Within PBEsol on HSE06 geometries, O_C-O_C in 4H-carborundum (P6_3mc) (4H polytype, charge +1, spin 1/2, on the hexagonal site of C and the hexagonal site of C, about C1 symmetry, nucleus: Si with 1 O at 1.68 Å, 2 C at 1.87 to 1.88 Å and 1 Si at 2.36 Å, 3.06 Å from the atom with the most spin) (remark: this charge is never the stable one) is found to have a net spin on the atom (in its Voronoi cell) of 0.078 electrons.